First-principles data

CsRbPb$_{2}$STe$_{2}$ in Cm was studied in DFT-HSE06 (remark: doubtful: it includes the strain energy of another functional's geometry), where its enthalpy of mixing ΔH$_{mix}$ from the C2/m end members Cs$_{2}$Pb$_{2}$STe$_{2}$ and Rb$_{2}$Pb$_{2}$STe$_{2}$ equals 1.228 meV per atom.